Computed values

* thermal NiSi2 ALD on Si-terminated NiSi2(111) with the β-diketonate precursor Ni(acac)2 pulsed before the co-reactant SiH2Cl2, doses: 10 Pa for 2 s then 100 Pa for 10 s, with 5 s purges, acac: acetylacetonate: a mean-field microkinetic model on RPBE//rev-vdW-DF2 (worse than guessing on published processes) (remark: this model missed its lab check; the model has no sink for the precursor's carbon, so any that stays limits growth; saturation is unsure, as dense layers rebuild the surface; no growth of NiSi2; that may be false, as this functional puts deposition too far uphill) net Ni deposition per ALD cycle at 100 °C 0.00 atoms/nm², net Si deposition per ALD cycle at 100 °C 0.00 atoms/nm², net Ni deposition per ALD cycle at 200 °C 0.00 atoms/nm², net Si deposition per ALD cycle at 200 °C 0.00 atoms/nm², net Ni deposition per ALD cycle at 300 °C 0.00 atoms/nm², net Si deposition per ALD cycle at 300 °C 0.00 atoms/nm²
* thermal ALD of Ni2Si on Ni-terminated δ-Ni2Si(100) (axes b < a < c) from NiCp2, then SiH3N(CH3)2, doses: 10 Pa for 2 s then 100 Pa for 10 s, with 5 s purges: a mean-field microkinetic model on rev-vdW-DF2 (worse than guessing on published processes) (remark: this model missed its lab check; the model has no sink for the precursor's carbon, so any that stays limits growth; saturation is unsure, as dense layers rebuild the surface; no growth of Ni2Si, with solid C favoured; that may be false, as this functional puts deposition too far uphill) net Ni deposition per ALD cycle at 100 °C 0.00 atoms/nm², net Si deposition per ALD cycle at 100 °C 0.00 atoms/nm², net Ni deposition per ALD cycle at 300 °C 0.00 atoms/nm², net Si deposition per ALD cycle at 300 °C 0.00 atoms/nm², net Ni deposition per ALD cycle at 400 °C 0.00 atoms/nm², net Si deposition per ALD cycle at 400 °C 0.00 atoms/nm²
* thermal atomic layer deposition of NiSi on the Ni/Si-terminated NiSi(111) surface using sequential pulses of Ni(iPr-DAD)2, SiCl4 and H2, doses: 10 Pa for 2 s then 100 Pa for 10 s then 100 Pa for 10 s, with 5 s purges, iPr-dad: 1,4-diisopropyl-1,4-diazabutadiene: a mean-field microkinetic model on r2SCAN+rVV10//rev-vdW-DF2 (worse than guessing on published processes) (remark: this model missed its lab check; growth from the precursor alone may be false; the model has no sink for the precursor's carbon, so any that stays limits growth; no growth of NiSi, with solid C favoured; that may be false, as this functional puts deposition too far uphill; not yet steady) net Ni deposition per ALD cycle at 300 °C 0.00 atoms/nm², net Si deposition per ALD cycle at 300 °C 0.00 atoms/nm²